Simulation summary

bare W(110), N atom (bonded to 2 C and Ta; one of 2 alike) of intact adsorbed Ta(NMe2)5, coverage 0.88 per nm² by r2SCAN ΔSCF on r2SCAN+rVV10 geometries (remark: not checked against measurements; partly dissociated, with a bond stretched by over 18%; at best metastable, as a reacted form is lower) => initial-state part of the N 1s shift (relative to N bonded to 2 C and Ta in gaseous Ta(NMe2)5, a mean over 5 such atoms, after adding the adsorbate-free surface's work function) 1.82 eV